First-principles data

crystal	space group	method	density of states within about 0.4 eV of the Fermi energy [states/eV per atom]	highest zone-center phonon frequency of the computed cell [cm⁻¹]
BaPbW₂O₆ (barium lead tungsten oxide)	Fm3̄m	AM05	0.371	713.5